Simulation summary

compound  symmetry  method  remark  result
BaTiN2  I-42d  PBEsol  -  V/N 16.6 A^3/atom
AlHf4N4  I4/m  r2SCAN  -  theoretical density 11.99 g cm⁻³; avg. NN distance r_NN 2.159 Å; length of lattice vector a 6.996 Å; c lattice constant 4.509 Å; average nearest-neighbor distance at the 4-coordinate Al site 2.134 Å
SrPb5Si2Cl4  C2/m  PBEsol  doubtful: it relaxed to a cell whose proportions differ from the given one's by over 8%  near-Fermi-level density of states (DOS, window half-width ≈ 0.4 eV) 0.222 states/eV per atom; Γ-point frequency of the computational cell's topmost phonon branch 309.2 cm⁻¹; E_mix (ref. Sr3SiCl2 and Pb3SiCl2, both Immm) -69.82 meV per atom
AuCuGa4  P4/mmm  vdW-DF-cx  doubtful: it includes the strain energy of another functional's geometry  ΔE_f -0.15 eV/atom